Simulation summary

Na3Sr(BO3)2 in P-3m1 by r2SCAN meta-GGA → D(EF) 0.34 per eV per atom
Y3HfBi5 in P63/mcm by r²SCAN+rVV10 → orbital-resolved DOS at EF for Y 4d (eV⁻¹ per Y atom) 0.33, orbital-resolved DOS at EF for Hf 5d (eV⁻¹ per Hf atom) 0.46, orbital-resolved DOS at EF for Bi 6s (eV⁻¹ per Bi atom) 0.010, orbital-resolved DOS at EF for Bi 6p (eV⁻¹ per Bi atom) 0.35
Sn2Sc in Cmmm by r2SCAN meta-GGA → real part of the dielectric function at 633 nm -1.9, dielectric loss factor ε″ at 633 nm wavelength 27
Ir4Rh3Cr2 in C2/m by r2SCAN meta-GGA → elastic modulus c44 219 GPa, elastic modulus c55 157 GPa, elastic modulus c66 214 GPa, elastic modulus c15 48.2 GPa, elastic modulus c25 5.0 GPa, elastic modulus c35 -36.1 GPa
germanium (Ge) in I4/mmm by r2SCAN meta-GGA → Ge–Ge nearest-neighbor distance 2.45 Å
GdCu2Sn2 in P4/nmm by r2SCAN meta-GGA → product of resistivity and electron mean free path along the least favourable axis 29.0 ×10⁻¹⁶ Ω m²
KNpSnCl6 in P-31c, 119Sn Mössbauer spectrum by r2SCAN meta-GGA → isomer shift at Sn nuclei (CaSnO3 or SnO2 standard) 4.39 mm/s, nuclear quadrupole splitting of Sn -0.18 mm/s, principal component of the electric field gradient at the tin site 2.22 ×10²¹ V/m², electric field gradient asymmetry η at the tin nucleus 0.00
CrMn2Na2S6 in C2/m by r2SCAN meta-GGA → magnetic moment per atom 0.9 μB per atom
BiSr2BaLi3Sb2 in Amm2 by r²SCAN+rVV10 → 5s-projected electron count per Sb site in the occupied bands 1.7, barycentre of the filled part of the Sb 5s band referenced to the valence band edge Ev -8.16 eV, 5p-projected electron count per Sb site in the occupied bands 4.9, barycentre of the filled part of the Sb 5p band referenced to the valence band edge Ev -1.29 eV
Sc2Zr2N3 in C2/m by r2SCAN meta-GGA → D(EF) 0.33 per eV per atom
GdKGe2O6 in C2/c by r2SCAN meta-GGA → principal component of the electric field gradient at the potassium site 1.74 ×10²¹ V/m², electric field gradient asymmetry η at the potassium nucleus 0.53, magnitude of e²qQ/h at the K site 2.54 MHz, highest ν_NQR(K) 1.33 MHz, principal component of the electric field gradient at the gadolinium site 14.6 ×10²¹ V/m², electric field gradient asymmetry η at the gadolinium nucleus 0.15
AlZn3Hf2 in Pmm2 by r2SCAN meta-GGA → bulk elastic modulus 124 GPa